First-principles data

Within rev-vdW-DF2, the surface step CH3CNC(CH)CH2* → CH2C(CH)N* + CH3C* on aluminum/copper-terminated θ-CuAl2(101) (remark: this method missed its lab check; the surface itself rearranges) is found to have an activation barrier from the adsorbed reactant of 0.85 eV.
the reaction SiH3CH3* → SiH2CH3* + H* on Si-terminated C54-TiSi2(111) precovered with 3.9 (Cp) per nm² (1.82 nm² cell) was studied in rev-vdW-DF2 (remark: this method missed its lab check on clean surfaces' barriers; the layer has a lower arrangement that the search missed), where its activation barrier from the adsorbed reactant equals 0.84 eV and its energy of the transition state relative to the gas-phase reactant equals 0.52 eV.